{"formula": "solid Zr(C7H7)(C5H4Me) (C7H7 has SMILES C1=CC=C[CH-]C=C1)", "case": "molecular crystal in the P21/c structure, primitive cell of 4 formula units", "xc": "rev-vdW-DF2", "remark": "this method missed its lab check on differences between like compounds", "Δ_subE_ZPE [kJ/mol]": -3.0}
{"formula": "Al(C7H13N)Cl2H (solid, SMILES for C7H13N: C1CN2CCC1CC2)", "case": "molecular crystal, space group P21/c, hypothetical packing copied from the Ga analogue", "xc": "rev-vdW-DF2", "remark": "this method missed its lab check on differences between like compounds", "Δ_subE_ZPE [kJ/mol]": -1.7}
{"formula": "the sublimation Nb2Br10(s) → Nb2Br10(g)", "case": "molecular crystal, space group P-1, 1 formula unit per primitive cell", "xc": "rev-vdW-DF2", "remark": "this method missed its lab check on differences between like compounds", "Δ_subE_ZPE [kJ/mol]": -1.7}
{"formula": "solid Ga(C2H7N)H3 (C2H7N has SMILES CNC)", "case": "molecular crystal, space group C2/c, 4 formula units per primitive cell", "xc": "rev-vdW-DF2", "remark": "this method missed its lab check on differences between like compounds", "Δ_subE_ZPE [kJ/mol]": -3.0}
{"formula": "solid C2H8ClNOSi (SMILES C[N+]1(C)O[SiH2-]1Cl)", "case": "molecular crystal in the P-1 structure, primitive cell of 2 formula units", "xc": "rev-vdW-DF2", "remark": "this method missed its lab check on differences between like compounds", "Δ_subE_ZPE [kJ/mol]": -4.0}
{"formula": "solid Ta(C2H6Te)Cl5 (C2H6Te has SMILES C[Te]C)", "case": "molecular crystal, space group Cmc21, 2 formula units per primitive cell", "xc": "rev-vdW-DF2", "remark": "this method missed its lab check on differences between like compounds", "Δ_subE_ZPE [kJ/mol]": -2.4}
{"formula": "solid-to-gas transition of W2Cl10", "case": "molecular solid, space group P-1, 1 formula unit in the primitive cell, assumed isostructural with the molybdenum analog", "xc": "rev-vdW-DF2", "remark": "this method missed its lab check on differences between like compounds; the crystal's electronic state is unsure", "Δ_subE_ZPE [kJ/mol]": -1.9}
{"formula": "solid Cu(C7H10F6NO)2 (C7H10F6NO has SMILES CNC(C)CC([O-])(C(F)(F)F)C(F)(F)F)", "case": "molecular crystal in the P2/c structure, primitive cell of 2 formula units", "xc": "rev-vdW-DF2", "remark": "this method missed its lab check on differences between like compounds", "Δ_subE_ZPE [kJ/mol]": -3.6}
{"formula": "solid C6H18Ge2S (SMILES [CH3][Ge]([CH3])([CH3])[S][Ge]([CH3])([CH3])[CH3])", "case": "molecular crystal, SG C2/c, 2 f.u./primitive cell, hypothetical packing modeled on the Si analog", "xc": "rev-vdW-DF2", "remark": "this method missed its lab check on differences between like compounds", "Δ_subE_ZPE [kJ/mol]": -3.1}
{"formula": "solid C8H18Si2 (SMILES C[Si](C)(C)C#C[Si](C)(C)C)", "case": "molecular crystal in the P21/c structure, primitive cell of 2 formula units", "xc": "rev-vdW-DF2", "remark": "this method missed its lab check on differences between like compounds", "Δ_subE_ZPE [kJ/mol]": -4.4}
{"formula": "solid C10H32Si6 (SMILES C[SiH]1[Si](C)(C)[Si](C)(C)[SiH](C)[Si](C)(C)[Si]1(C)C)", "case": "molecular crystal, space group P21/c, 2 formula units per primitive cell", "xc": "rev-vdW-DF2", "remark": "this method missed its lab check on differences between like compounds", "Δ_subE_ZPE [kJ/mol]": -3.5}
{"formula": "solid Os(C5H5)2", "case": "molecular crystal, space group Pnma, 4 formula units per primitive cell, hypothetical packing copied from the Ru analogue", "xc": "rev-vdW-DF2", "remark": "this method missed its lab check on differences between like compounds", "Δ_subE_ZPE [kJ/mol]": -4.2}